| crystal | space group | case | theory | remark | result |
|---|---|---|---|---|---|
| ZrN | P-6m2 | - | r²SCAN+rVV10 | - | density of states within about 0.2 eV of the Fermi level 0.751 states/eV per atom |
| HfVS4 | P-3m1, #164 | - | r²SCAN+rVV10 | - | magnetic moment 0.17 μB per atom |
| SrHfMn2Ga10 | Pmmm, #47 | - | r²SCAN | - | density of states within about 0.4 eV of the Fermi level 0.551 states/eV per atom |
| CdMn2ZnSe4 | Pm | - | MACE-MPA-0 (machine-learned potential) | not the ground state | volume 26.5 Å³ per atom |
| SnC | P63mc | -0.8% uniaxial strain along [1-100] | GGA-PBEsol | - | mean transverse strain 0.174 % |
| SrCaPCl | Pmmm, #47 | same cell size and shape as SrCaPBr | rSCAN | - | calculated smallest direct gap 0.409 eV |
| MnNiP2S6 | C2, #5 | - | GGA-PBE | doubtful: it includes the strain energy of another functional's geometry | formation energy -0.31 eV per atom |
| Fe2TaNbO8 | Imm2, #44 | - | GGA-PBE | not the ground state; doubtful | electron effective mass 1.90 electron masses |
| ordered AlTe0.5S0.5 | Fmmm, #69 | pressurized to 1 GPa | r²SCAN | - | lattice constant a 6.234 Å; lattice constant b 11.04 Å; lattice constant c 11.53 Å; density 3.577 g/cm³; mean distance to the nearest neighbour 2.559 Å; shortest distance from S to its first shell of neighbours 2.249 Å |
| Hf3ZrO8 | Pmm2 | - | LDA | - | density 9.856 g/cm³; mean distance to the nearest neighbour 2.055 Å; lattice constant a 3.536 Å; lattice constant b 7.071 Å; lattice constant c 5.085 Å; mean distance from the Zr site to its 4 nearest neighbours 2.068 Å |
| ruthenium monosilicide | P213, #198 | same cell size and shape as CoSi | GGA-PBEsol | - | bulk modulus 572 GPa |
| K2SeBr6 | Fm-3m | -1% biaxial strain in the (001) plane | GGA-PBEsol | - | electron effective mass 0.30 electron masses |
| TiTaC2 | P2/m, #10 | under uniaxial strain of +0.75% in the [001] direction | r²SCAN | - | volume 10.7 Å³ per atom |
| rutile-type silicon(IV) oxide | - | - | PBE+D3(BJ) | doubtful: it includes the strain energy of another functional's geometry | energy relative to the C2221 structure 58.64 meV/atom |
| Pb2ZrHfO6 | Pmm2, #25 | - | GGA-PBEsol | doubtful | hole mass (harmonic mean over directions) 0.561 m_e |
| ditantalum carbide | Fd-3m, #227 | - | GGA-PBE | doubtful: the cell is unstable against strain in DFT | elastic constant C11 184.8 GPa; elastic constant C12 271.1 GPa; elastic constant C44 34.69 GPa |